DFT results

Calculations on a lone Ga ad-atom on Pt(100) with r2SCAN+rVV10 (remark: this method missed its lab check on metal adatoms) yield an adsorption energy relative to the free atom (negative = bound) of -5.458 eV.